Computed values

- orthorhombic Mo2WTaS8 [Pmm2], point defect Mo(S)× (next to 2 Mo and 1 W), 24 atoms per supercell: r2SCAN mean density of states in a window of roughly ±0.4 eV centred on E_F 0.224 states/eV per atom
- Ti2TaAl3 [Pmmm]: MACE-MPA-0 (machine-learned potential) shear modulus (VRH average) 68.90 GPa, Young's modulus (Voigt–Reuss–Hill average) 178.6 GPa
- tetragonal VNa3O4 [I-42m], point defect v(V)×, 32 atoms per supercell, pure elements as reference: r2SCAN (remark: doubtful: it includes the strain energy of another functional's geometry) defect formation enthalpy ΔH_f 14.0 eV
- rhombohedral Sb2Se2Te [R-3m], sheet, 1L: r2SCAN+D3(BJ) harmonic average of the effective mass of holes over crystal directions 0.635 mₑ